Simulation summary

In2LaNaI6 (#146) / hybrid DFT (HSE06) / computed min. direct gap 3.515 eV / m_h* (harmonic average over directions) 1.202 m₀
ordered Al1.5Ga2.5C3 (#6) / PET-MAD-S 1.6 (machine-learned potential) / formation energy per atom 0.17 eV atom⁻¹
Al5Ga3As3Sb5 (#160) / PET-OMat-S (machine-learned potential) / min. optical phonon freq. at Γ (imag. as negative) 25.36 1/cm
Ag2AlGaS4 (I-4) / PET-MAD-S 1.6+D3(BJ) (machine-learned potential) / formation energy per atom -0.82 eV atom⁻¹
Al2Ga3Zr3 (#47), (100) in-plane biaxial strain of +1.5% / DFT (PBEsol) / cell volume per atom 18.0 Å^3/atom
Mg2BeSeTe2 (#44), (010) in-plane biaxial strain of +1.2% / DFT (r2SCAN) / cell volume per atom 27.7 Å^3/atom
CoFe14Mn (#65), -1% uniaxial strain parallel to [100] / DFT (PBEsol) / cell volume per atom 10.8 Å^3/atom
Ta2CuO6 (#65) / hybrid DFT (HSE06) / maximum site-projected spin moment 0.771 Bohr magnetons